Calculated properties

Sc₄CNO₂ (I4/mmm), neutral vacancy on the O sublattice, 40-atom cell
functional: r2SCAN meta-GGA
mean outward shift of the defect site's first shell of neighbours: 0.051 Å
largest shift of a host atom: 0.059 Å

NbNi₂Al₃ (P4/mmm), neutral vacancy on the Al sublattice (8-fold site), 24-atom cell
functional: r2SCAN meta-GGA
mean outward shift of the defect site's first shell of neighbours: -0.018 Å
largest shift of a host atom: 0.046 Å

CoAl3 (P-3m1), neutral Al vacancy (3-fold site), 36-atom cell
functional: r2SCAN meta-GGA
mean outward shift of the defect site's first shell of neighbours: -0.113 Å
largest shift of a host atom: 0.170 Å

Ti₅Ru₆Sb (Immm), neutral vacancy on the Ru sublattice (next to 6 Ru, 2 Sb and 6 Ti), 24-atom cell
functional: r2SCAN meta-GGA
mean outward shift of the defect site's first shell of neighbours: -0.029 Å
largest shift of a host atom: 0.124 Å

CsMg3CdAs3 (Pmm2), neutral Cs vacancy, 32-atom cell
functional: r2SCAN meta-GGA
mean outward shift of the defect site's first shell of neighbours: -0.023 Å
largest shift of a host atom: 0.229 Å

NbRu₂Fe (Fm3̄m), neutral Nb-on-Ru antisite defect, 32-atom cell
functional: r2SCAN meta-GGA
mean outward shift of the defect site's first shell of neighbours: 0.034 Å
largest shift of a host atom: 0.063 Å

GaAl₃N₃P (Amm2), neutral N-on-P antisite defect, 64-atom cell
functional: r2SCAN meta-GGA
mean outward shift of the defect site's first shell of neighbours: -0.279 Å
largest shift of a host atom: 0.289 Å

Sc3PtC (Imma), neutral Pt vacancy, 30-atom cell
functional: r2SCAN meta-GGA
mean outward shift of the defect site's first shell of neighbours: 0.092 Å
largest shift of a host atom: 0.147 Å

NbCo₄Pt (F4̄3m), neutral Pt-on-Co antisite defect, 24-atom cell
functional: r2SCAN meta-GGA
mean outward shift of the defect site's first shell of neighbours: 0.079 Å
largest shift of a host atom: 0.090 Å

BaAlGe (P-6m2), neutral Ge-on-Al antisite, 24-atom cell
functional: DFT (PBEsol)
mean outward shift of the defect site's first shell of neighbours: 0.036 Å
largest shift of a host atom: 0.061 Å

PdGa₄Al (I4/mcm), neutral Pd-on-Ga antisite defect, 24-atom cell
functional: r2SCAN meta-GGA
mean outward shift of the defect site's first shell of neighbours: -0.055 Å
largest shift of a host atom: 0.224 Å

LiAcSbH (P3m1), neutral vacancy on the Sb sublattice, 32-atom cell
functional: r2SCAN meta-GGA
mean outward shift of the defect site's first shell of neighbours: -0.235 Å
largest shift of a host atom: 0.260 Å